DFT results

Cu5AlO4 (P-1); r2SCAN meta-GGA; density 6.48 g/cm³; energy above competing phases 68 meV/atom; cohesive energy 4.60 eV/atom; states at Fermi level 0.12 per eV per atom
InGe (Fm-3m); r2SCAN meta-GGA; energy of formation 0.2 eV/atom
Pt2TcO6 (P-31m); r2SCAN meta-GGA; net moment 0.0 μB/atom
Zr2SrO5 (P1); r2SCAN meta-GGA; calculated least direct gap 3.58 eV
ordered Hg0.5Zn0.5F2 (Cmc2_1); HSE06 hybrid DFT; calculated least direct gap 3.75 eV; calculated band gap with spin-orbit coupling 3.55 eV
Hf2Mn3Al (P63/mmc), j: 0.6, double counting: fixed, bands: pbesol, kelvin: 600; PBEsol+DMFT at 600 K with J = 0.6 eV and a fixed double counting, paramagnetic; paramagnet's gap by DMFT 0.0 eV; mass enhancement by DMFT 1.70; electronic heat capacity coefficient γ by DMFT, per formula unit 22.5 mJ/(mol K²); paramagnet's largest lasting local moment along one axis by DMFT 0.72 μB; largest instantaneous local moment along one axis by DMFT 2.12 μB
MoSnO4 (C2/c); HSE06 hybrid DFT; calculated band gap 2.8 eV
Ni11S24 (P2/m); DFT (PBEsol); energy of formation -0.3 eV/atom
Fe2O2(OH)2·H2O (P2_1); r2SCAN+U+rVV10; volume 8 Å³/atom
TiFeNiAgO5 (Pmn2_1); r2SCAN+U; largest atomic moment 3.69 μB; magnetisation 0.00 T; lead of parallel spins over the best other order -159.6 meV per magnetic atom
Ge3MoN4 (P-1); r2SCAN meta-GGA; density 5.45 g/cm³; energy above competing phases 22 meV/atom; cohesive energy 4.79 eV/atom; states at Fermi level 0.05 per eV per atom
FeMnF6 (P-3); r2SCAN+U; gain of the lowest order found, collinear or not, over the try's own 1.7 meV per magnetic atom; gain of a non-collinear order with the crystal held 2.3 meV per magnetic atom; angle between the nearest spins that lie on no one line 119 °; gain of a non-collinear order over the lowest collinear one 1.7 meV per magnetic atom; gain of a non-coplanar order over the lowest flat or collinear one 0.0 meV per magnetic atom; lead of the lowest order, collinear or not, over parallel spins 39 meV per magnetic atom